Calculated properties

We ran r2SCAN+rVV10 on a top Y atom (originally bonded to 3 O and 3 F) carrying 3 I (the surface has 3 F fewer) on F-covered bixbyite Y2O3(111) with 3.1 F atoms per nm² (1.94 nm² cell) (remark: a state may be metastable) and found that its Bader charge of the Y atom is 2.09 e, its total Bader charge on the ligands is -2.16 e, its outward displacement of the Y atom is 0.09 Å, its minimum Y-surface bond length is 2.15 Å and its number of unbroken bonds between the Y atom and the surface is 3. We ran HSE06 (relaxed in HSE06) + transition-state theory with r2SCAN prefactors on oxygen vacancy in amorphous In–Ga–O (In:Ga = 1:1) (180-atom sample no. 6) (remark: a learned potential made the glass; not checked against measurements) and found that its log10 of the diffusion pre-exponential factor D0 in cm²/s, charge state +2, 100 to 400 °C is -0.2. When the aqueous cleavage of the Ge-H bond of Ge(SiH3)3-H (a cluster model of SiGe) by OH⁻ with N(CH3)4⁺ (3 further explicit waters, etchant at 1 mol/L, its parts already together, a second alternative to the lowest path found, associative path) is calculated with r2SCAN-D4/SMD//B3LYP-D4 (remark: this method missed its lab check; ωB97M-V's barriers for Ge and SiGe are far above those from measured etch rates), the overall free-energy barrier ΔG‡ (25 °C, largest climb from the reactants or any earlier minimum) is 113.8 kJ mol⁻¹. When an excess oxygen atom in a-W64B20N16 (mean over cells, without zero-point energy) is calculated with r2SCAN (remark: not checked against measurements; an unconverged hop may be higher; for H in metallic glasses such barriers are mostly above the measured ones; a learned potential made the glass), the activation energy Qp for permeation from gaseous triplet O2 on a per-atom basis is -0.37 eV. We ran r2SCAN+rVV10 on Ru_2 on H-terminated Si(100)-(2×1), one H per dimer atom (lowest form found, including any reaction with the surface) (remark: this method missed its lab check; an atom lies within the surface; the lowest form lies wholly beneath the top layer; it reacts with the surface, and a lower structure may well be missing) and found that its energy gain per atom on clustering of isolated adatoms (positive if clustering is favourable) is 0.24 eV and its formation energy per atom with respect to bulk metal is 1.43 eV. We ran PBE0-D3(BJ)/SMD//B3LYP-D4 with no outer waters on the aqueous conversion of [Ti(C4H4O6)(H2O)4]⁺ (octahedral, doublet, ligand bound by 1 alcohol O and 1 carboxyl O, protonated at alcohol O and carboxyl O) to [Ti(C4H5O6)(OH)(H2O)4]⁺ (octahedral, doublet, ligand bound by 1 carboxyl O, protonated at alcohol O ×2 and carboxyl O) (balanced by liquid water; ligand, in any protonation state: L-tartrate) (remark: not checked against measurements) and found that its ΔG° at 25 °C is 23.9 kJ mol⁻¹. We ran r2SCAN on Si_{Zn} in ZnMgO2 (Pmc2_1, No. 26) (an ordered alloy) and found that its closest silicon–oxygen distance, charge state +2 is 1.66 Å and its displacement of Si from the lattice site in charge state +2 is 0.01 Å. When an ordered monolayer of the thiol C11H24S (R-SH → RS* + H*, R = undecyl, H* on a surface anion) on rutile SnO2, clean (110) surface is calculated with rev-vdW-DF2 (remark: this kind of calculation missed its lab check; sensitive to the slab's thickness), the grafting density giving the lowest per-molecule energy (of 2.33, 3.11 and 4.66) is 2.33 molecules/nm². When the Hf_{Si}-C_{Si} associate in quartz (SiO2) (P3_221, No. 154) (charge +1, spin 1/2, about C1 symmetry) is calculated with r2SCAN on HSE06 geometries, the total spin population on the C atoms is 0.00 electrons, the total spin population on the Hf atoms is 0.00 electrons, the total spin population on the O atoms is 1.01 electrons and the total spin population on the Si atoms is -0.01 electrons. We ran PBEsol on In migration by the vacancy mechanism in zinc-blende AlAs (F-43m) (path: the lowest for long-range travel, on Al's site, paired with a vacancy of Al, charge -3) (remark: a rival form or path lies close; not checked against measurements) and found that its lowest principal value of the elastic dipole difference, saddle point minus orientation-averaged ground state (positive = expansive) is -4.0 eV, its middle eigenvalue of ΔP = P_saddle − ⟨P_ground state⟩, with ⟨ ⟩ the average over orientations (positive for lattice expansion) is -0.5 eV and its max. principal value of the migration dipole tensor, transition state minus orientational average of the ground state (> 0 for expansion) is 3.0 eV. When an O atom (bonded to 3 In and 1 Zn; to 2 In and 2 Zn without the defect; 2.54 Å from the defect) at an O vacancy with one H 4.2 Å away (charge -1; as H on metal; the missing O was bonded to 2 In and 1 Zn; the metals nearest to the vacant site are In at 1.6 Å, In at 1.8 Å, Zn at 2.2 Å, Zn at 2.6 Å and In at 3.4 Å) in amorphous InGaZnO4 of low density (5.24 g/cm³) is calculated with r2SCAN (remark: not checked against measurements; a learned potential made the glass; metals trap two of the electrons, and in HSE06 such forms are almost never as stable as charge +1; without the cell's charged background, about 0.2 eV higher per unit of positive charge; with the core hole its sign may differ), the O 1s binding energy shift without final-state effects, relative to the O average in the defect-free film is 0.01 eV and the defect-induced initial-state shift in the O 1s binding energy of the same atom is 0.31 eV. When the H_{i}-Ta_{Hf} associate in ZrHfO4 (Pc, No. 7) (net spin 0 μB at charge 0 and 1 μB at charge -1, in a metastable form at charge -1) is calculated with DD-r2SCAN, the generalised configuration coordinate offset ΔQ between the 0 and -1 charge states is 1.51 amu^½ Å and the largest atom displacement on changing charge state, 0/-1 is 0.11 Å. We ran HSE06 on the Si_{B}-Si_{B} associate in c-BAs (in its lowest form at each charge) (remark: the pair may not be bound; not checked against measurements) and found that its (2+/1+) level relative to the valence band maximum is 1.43 eV, its pressure coefficient of the (+2/+1) transition level relative to the valence band maximum is -9 meV/GPa and its pressure derivative of the (+2/+1) level depth below the conduction-band minimum is 2 meV/GPa. We ran rev-vdW-DF2 on CF2 on the (100) surface of rhodium (remark: this method missed its lab check) and found that its ΔE_form with HF, CH4 and H2 gases as the energy reference is 1.66 eV. We ran HSE06 on r2SCAN geometries on a Zn atom (neighbours O at 1.94, 1.98 and 1.98 Å; H at 1.62 Å; nearest metal Zn at 2.78 Å; 1.62 Å from the defect) at an O vacancy holding one H (charge -1; as H on metal; the missing O was bonded to 1 Ga and 3 Zn; nearest metals Zn at 1.7 Å, Ga at 1.8 Å, Zn at 2.1 Å, Zn at 2.1 Å and Ga at 3.4 Å) in amorphous indium gallium zinc oxide with an atomic ratio of In:Ga:Zn = 1:3:6 (remark: such values missed their lab check; a learned potential made the glass; it may ionize in a larger cell; metals trap two of the electrons, and in HSE06 such forms are almost never as stable as charge +1) and found that its ⁶⁷Zn quadrupole coupling C_Q (eQV_zz/h) is 13.9 MHz and its asymmetry ηQ of the quadrupole coupling tensor is 0.31. We ran rev-vdW-DF2 on the band of the C-H stretch of CH2 bonded to C and Ir (mixed with the antisymmetric C-H stretch of CH3 bonded to C; the higher in wavenumber of 2 such; one mode per cell) at the reacting site after the step ZnEt* → Zn* + Et* (earlier: ZnEt2 dissociates at its bond to Et) on uncovered (111) face of iridium (1.0 nm² cell) (remark: such values missed their lab check in r2SCAN+rVV10; the product may have lower forms) and found that its harmonic wavenumber is 2926 cm⁻¹. When the S_{Ge}-C_{Ge} associate in alpha-Ge (net spin 1 μB at charge +1 and 0 μB at charge 0) is calculated with DD-r2SCAN (remark: such barriers missed their lab check, and real ones can be far lower), the classical barrier to electron trapping by the defect in charge state +1, from configuration-coordinate curves is 0.36 eV, the Eb (Marcus), electron capture, q = +1 is 0.34 eV and the Marcus activation energy for hole capture by the defect in charge state 0 is 0.05 eV. When SiFN(CH3)2 adsorbed on tetragonal MoSi2(110) with mixed Mo/Si termination is calculated with rev-vdW-DF2, the Bader charge on the adsorbate (net) is -0.27 e, the ΔΦ_ads at an area of 1.25 nm² per adsorbate is -0.21 eV and the largest harmonic frequency of the adsorbed species is 2991 cm⁻¹. We ran r2SCAN on Al2Pt (Fm-3m, No. 225) (fluorite-type structure, in shear on (111) along [11-2], other stresses relaxed) and found that its strain along the plane normal under 1.4% shear is 0.0 %, its strain along the plane normal under 3.5% shear is -0.1 %, its strain along the plane normal under 7% shear is -0.5 %, its strain along the plane normal under 10.5% shear is -1.0 % and its strain along the plane normal under 14% shear is -2.1 %. We ran r2SCAN on interstitial oxygen in amorphous indium zinc oxide (In:Zn = 1:5) (at a site where it rests at charge 0 as a peroxide ion, with O bonded to In at 2.16 Å, In at 2.21 Å, and O bonded to Zn at 1.97 Å, Zn at 2.00 Å) (remark: a learned potential made the glass; not checked against measurements, and a related check on crystals missed; a single hole may be bound too weakly; one site in one model; includes a lasting rearrangement of the glass; a lower form of another sort isn't counted) and found that its effective electron–electron correlation energy U is -0.16 eV. We ran harmonic transition-state theory on r2SCAN+rVV10//rev-vdW-DF2 on the elementary step SiBr2I2* → SiBrI2* + Br* on the Si-terminated (210) surface of HfSi (cell with b < c < a) (remark: the same calculation in rev-vdW-DF2 missed its lab check on barriers; an adsorbate has partly split; it probably has a faster way to split) and found that its log10 of the rate constant of the forward reaction in s⁻¹ at 200 °C is 10.2, its log10 of the rate constant of the forward reaction in s⁻¹ at 300 °C is 10.6 and its log10 of the rate constant of the forward reaction in s⁻¹ at 400 °C is 10.8. When N-doped 2H-MoTe2 (P63/mmc) with 1% of Te sites substituted (2.6×10²⁰ cm⁻³) (bulk layered crystal, periodic array of neutral dopants, at the undoped r2SCAN+rVV10 lattice, no spin-orbit coupling) is calculated with r2SCAN on r2SCAN+rVV10 geometries (remark: not checked against measurements; its carriers are neither clearly free nor bound), the K conduction valley energy referenced to the CBM in the undoped host is 0.138 eV, the shift on doping of the K conduction valley relative to the conduction band minimum is -0.054 eV and the depth of the valence valley at K below the valence band edge in the undoped host is 0.071 eV. We ran RPBE on Al substituting for Si at the coincidence interface of tetragonal MoSi2(110) with Ta-terminated WC-type TaN(0001) (one solute atom per 0.71 nm², matched at 4:9 surface cells, rotated by 0.1°, TaN strained by 2.8% and 2.5%) (remark: the same calculation in r2SCAN missed its lab check; an idealized interface, with no sites tried inside the TaN; the conductor would break within itself first) and found that its Rice-Wang ΔW_sep per solute, solute retained on the cleaved TaN surface (< 0 embrittling) is 0.73 eV. We ran r2SCAN + transition-state theory with a kT/h prefactor on missing O atom near the interface of amorphous La2O3 with amorphous HfO2 (1.3 Å into the amorphous HfO2 from interface 1, total charge +1, reaction: H in the O vacancy → the vacancy + H on a nearby anion) (remark: one path at one site in one model; not checked against measurements) and found that its log₁₀ of the forward reaction rate (s⁻¹) including zero-point energy at 125 °C is -18.4 and its log₁₀ of the forward reaction rate (s⁻¹) including zero-point energy at 400 °C is -5.4.